Computed values

Mg₂B₂C (C2/m) | RPA@r2SCAN (remark: doubtful: it includes the strain energy of another functional's geometry) | energy relative to the composition-weighted average of Mg₂C₃ and Mg₂B₃ in their C2/m forms -87.61 meV atom⁻¹
Mg2BC2 (I4/mmm) | HSE06 (remark: doubtful: the cell and its end members may not have kept one structure) | energy relative to the composition-weighted average of Mg₂C₃ and Mg₂B₃ in their C2/m forms -132.5 meV atom⁻¹